Computed values

With rev-vdW-DF2, we obtain for the band of the Si-O stretch of OH bonded to Si (mixed with the bend of OH bonded to Si; motion of the slab's own bonds; 6 modes per cell) at the reacting site before the step Mo(CO)6 → Mo(CO)5* + CO on SiO2(101) (α-cristobalite, 4.9 single silanols/nm²) (supercell cross-section 1.6 nm²) (remark: not checked against measurements) an infrared intensity (per cell, field normal to the surface) of 400 km/mol.